Computed values

mBEEF predicts that MgNi$_2$Zn$_3$ [P6/mmm] has a mean atomic volume of 14.0 Å^3/atom.
GGA-PBEsol gives LiAg3 [Pm-3m] a lowest ω$_{opt}$(Γ) (< 0 if imaginary) of 112.8 cm-1.
optB88-vdW predicts that W$_6$MoSn [Pm$\bar{3}$] has a density of states N(E) averaged over approximately E$_F$ ± 0.2 eV of 0.640 states/eV per atom.
r²SCAN gives W$_3$NbC$_4$ [P$\bar{6}$m2] a mean atomic volume of 10.7 Å^3/atom.
GGA-PBEsol gives Rb$_2$CaThO$_4$ [P2/m] a static relative permittivity of 14.3.
r²SCAN predicts that InAl3Sb2As2 [Amm2] has a ΔH$_f$ of -0.37 eV/atom.
AM05 gives CsLi2F3 [Immm] (same cell size and shape as RbLi2F3) a calculated E$_g$ of 7.23 eV.
HSE gives Zr$_6$C$_2$B [P$\bar{3}$1m] a calculated E$_g$ of 0.00 eV.
HSE gives Ti$_2$Ru$_3$P$_2$ [R3m] (remark: without LO-TO splitting) a highest optical phonon frequency at Γ of 346 cm-1.
HSE06+D3(BJ) gives SnZrS$_2$Te$_2$ [Cm] a bulk modulus B of 35 GPa.
PET-MAD-S 1.6 (machine-learned potential) predicts that HfWGa [Imma] has a shear modulus (VRH average) of 85.45 GPa, a VRH Young's modulus of 215.4 GPa, an isotropic Poisson ratio (VRH) of 0.261, a longitudinal sound velocity v$_l$ (polycrystalline) of 4.375 km/s, a transverse sound velocity v$_t$ of the polycrystalline aggregate of 2.490 km/s and a Debye characteristic temperature from elastic data of 318.3 K.
DFT-LDA predicts that Sn$_3$SeTe$_2$ [Immm] (with the lattice vectors of Pb$_3$SeTe$_2$) has a calculated E$_g$ of 0.00 eV.